Q: What does PBE+D3(BJ) give for a freestanding sheet of CdTeMoO₆ (P4̄2₁m, tetragonal) (2 layers)?
A: The ⟨dNN⟩ is 1.877 Å, the z_max − z_min of the atomic positions is 17.02 Å and the avg. interlayer spacing is 9.125 Å.

Task: estimate the PBE+D3(BJ) result for a freestanding sheet of WReS₄ (Cm, monoclinic) (2 layers).
Answer: ⟨dNN⟩ 2.391 Å, z_max − z_min of the atomic positions 9.346 Å and avg. interlayer spacing 6.055 Å

Q: What does r2SCAN meta-GGA give for a (112̄0)-oriented surface of MgHg₂STe₂ (P3m1, trigonal) (6.7 Å film)?
A: The ⟨dNN⟩ is 2.603 Å, the film thickness measured between the outermost atomic centers is 5.104 Å and the smallest interatomic separation is 2.370 Å.

Task: estimate the DFT (PBE) result for a (100)-oriented surface of CoCuAl (I4mm, tetragonal) (4.3 Å film).
Answer: ⟨dNN⟩ 2.432 Å, film thickness measured between the outermost atomic centers 3.118 Å and smallest interatomic separation 2.334 Å

Q: What does DFT (PBEsol) give for the (110) surface of RuCoNiGe6 (Imm2) (13.1 Å film)?
A: The ⟨dNN⟩ is 2.404 Å, the film thickness measured between the outermost atomic centers is 11.24 Å and the smallest interatomic separation is 2.365 Å.

Task: estimate the r2SCAN+D3(BJ) result for a freestanding sheet of WMoS₄ (Cm, monoclinic) (1 layer).
Answer: ⟨dNN⟩ 2.402 Å, z_max − z_min of the atomic positions 3.121 Å, lattice parameter along the a axis 3.172 Å and unit cell dimension b 10.99 Å

Q: What does DFT (PBEsol) give for a (110)-oriented surface of HfSiO₄ (I4₁/amd, tetragonal) (7.0 Å film)?
A: The ⟨dNN⟩ is 1.722 Å, the film thickness measured between the outermost atomic centers is 6.521 Å and the smallest interatomic separation is 1.631 Å.

Q: What does DFT (PBEsol) give for a (112̄0)-oriented surface of layered LiMoO₂ (R3̄m, rhombohedral) (4.1 Å film)?
A: The ⟨dNN⟩ is 2.002 Å, the film thickness measured between the outermost atomic centers is 2.825 Å and the smallest interatomic separation is 1.977 Å.

Task: estimate the DFT (PBE) result for a (110)-oriented surface of PtNiGeSi (P4mm, tetragonal) (7.1 Å film).
Answer: ⟨dNN⟩ 2.441 Å, film thickness measured between the outermost atomic centers 4.886 Å and smallest interatomic separation 2.381 Å

Q: What does PBE+D3(BJ) give for a freestanding sheet of ScNbPS₂ (R3m, rhombohedral) (2 layers)?
A: The ⟨dNN⟩ is 2.484 Å, the z_max − z_min of the atomic positions is 14.87 Å and the avg. interlayer spacing is 8.776 Å.

Q: What does DFT (PBE) give for the (100) surface of Pd3Fe (Pmmn) (6.7 Å film)?
A: The ⟨dNN⟩ is 2.677 Å, the film thickness measured between the outermost atomic centers is 4.527 Å and the smallest interatomic separation is 2.604 Å.

Task: estimate the DFT (PBE) result for a (110)-oriented surface of MoNiSi (F4̄3m, cubic) (5.9 Å film).
Answer: ⟨dNN⟩ 2.377 Å, film thickness measured between the outermost atomic centers 4.057 Å and smallest interatomic separation 2.324 Å

Task: estimate the DFT (PBEsol) result for the (100) surface of GaAl4Sb5 (Imm2) (8.7 Å film).
Answer: ⟨dNN⟩ 2.654 Å, film thickness measured between the outermost atomic centers 7.144 Å and smallest interatomic separation 2.629 Å

Task: estimate the DFT (PBEsol) result for a slab cut parallel to the (110) plane of Au₅Ag (about 8 Å thick ({210} on the underlying cubic axes), with Pd for the outermost Au).
Answer: ⟨dNN⟩ 2.726 Å, z_max − z_min of the atomic positions 6.771 Å and first-neighbor distance from a substitutional site to the film's host atoms 2.662 Å

Q: What does DFT (PBE) give for a (111)-oriented surface of K2PtCl6-type Rb₂TiCl₆ (5.9 Å film)?
A: The ⟨dNN⟩ is 2.602 Å, the film thickness measured between the outermost atomic centers is 2.738 Å and the smallest interatomic separation is 2.367 Å.

Q: What does DFT (PBEsol) give for a (112̄0)-oriented surface of Si₅CGe₄ (R3m, rhombohedral) (7.5 Å film)?
A: The ⟨dNN⟩ is 2.247 Å, the film thickness measured between the outermost atomic centers is 6.783 Å and the smallest interatomic separation is 1.876 Å.